* rhombohedral Al₂O₃(01-12) on orthorhombic Ca₂Al₂O₅(010): r2SCAN+rVV10 work of separation 1.97 J m⁻², shortest interatomic distance across the interface 1.77 Å, interface dipole Δ 0.225 eV
* Cmcm NaAlF4(010) on Pnma YF3(010): r2SCAN+rVV10 with HSE06 band edges E_v(NaAlF₄) - E_v(YF₃) 0.309 eV, E_c(NaAlF₄) - E_c(YF₃) -0.712 eV
* InP(100) contacted by Ti₃SiC₂: r2SCAN with HSE06 band edges (remark: this method failed a lab check: a barrier's change between two contacts on one III–V crystal; this method failed a lab check: a barrier's change between two nitrides or other such compounds on Si or Ge) E_c − E_F at the interface 0.149 eV, E_F − E_v at the interface 1.19 eV
* monoclinic TaSb₂(10-1) on orthorhombic SrGd₂O₄(001): r2SCAN+rVV10 shortest interatomic distance across the interface 1.92 Å, interface dipole Δ 1.18 eV
* cubic ScAl₃(100)/orthorhombic CaSnO₃(010) interface: r2SCAN+rVV10 with HSE06 band edges (remark: this method failed a lab check: a barrier's change between two metals on one substrate) E_c − E_F at the interface 0.682 eV, E_F − E_v at the interface 3.53 eV
* NH4NaLi2Lu3Be2F17 in P31c: HSE computed direct gap E_g^dir 8.91 eV
* junction between InAs and In₀.₂₅Al₀.₇₅As₀.₃₇₅Sb₀.₆₂₅ on InAs(001): HSE06 with spin–orbit coupling E_c(In₀.₂₅Al₀.₇₅As₀.₃₇₅Sb₀.₆₂₅) - E_c(InAs) 1.28 eV, E_v(InAs) - E_v(In₀.₂₅Al₀.₇₅As₀.₃₇₅Sb₀.₆₂₅) -0.140 eV, computed bandgap of InAs 0.300 eV, computed bandgap of In₀.₂₅Al₀.₇₅As₀.₃₇₅Sb₀.₆₂₅ 1.44 eV
* ZnIn2SnP4 in I-42m, (211) surface: r²SCAN surface formation energy 0.83 J m⁻²
* rhombohedral Bi₄Se₃(0001) on TiO₂(101) [I4₁/amd]: r2SCAN+rVV10 (remark: this method failed a lab check: work of separation) work of separation 0.315 J m⁻²
* Fm-3m CaF2(111) on I4/mmm BaO2(001), fit 2: r2SCAN+rVV10 work of separation 0.333 J m⁻², shortest interatomic distance across the interface 2.57 Å, interface dipole Δ -0.0204 eV
* hexagonal GaN(11-20) on tetragonal SeO₂(100): r2SCAN+rVV10 work of separation 0.687 J m⁻², shortest interatomic distance across the interface 1.83 Å, interface dipole Δ -0.120 eV
* Fm-3m SrO(100) on I4/mcm TlSe(110): r2SCAN+rVV10 with HSE06 band edges E_v(SrO) - E_v(TlSe) -1.27 eV, E_c(SrO) - E_c(TlSe) 2.98 eV
* tetragonal ZnAl₂Se₄(100) on hexagonal MoS₂(0001): r2SCAN+rVV10 work of separation 0.166 J m⁻², shortest interatomic distance across the interface 3.40 Å, interface dipole Δ -0.117 eV
* vertical PtSeS/WSSe heterostructure of monolayers: HSE06 with r2SCAN's spin-orbit shift computed bandgap of WSSe 1.90 eV, computed bandgap of PtSeS 2.11 eV
* a-HfO₂–Mg₃Ba interface: r2SCAN with HSE06 band edges (remark: a learned potential made the glass; doubtful) E_F − E_v at the interface 4.68 eV
* F-43m GaP(110) on P63/mmc CuAlO2(10-10): r2SCAN+rVV10 with HSE06 band edges E_v(GaP) - E_v(CuAlO₂) 0.825 eV, E_c(GaP) - E_c(CuAlO₂) -0.466 eV